Formula  Symmetry  Theory  Result  experimental value
As2O3  P63mc  M08-HX  computed smallest direct gap 5.617 eV  As2O3 (monoclinic, P21/c): band gap 4.0 eV
arsenopyrite-type RhSb2  -  DFT (r2SCAN)  heat of formation -0.51 eV atom⁻¹  -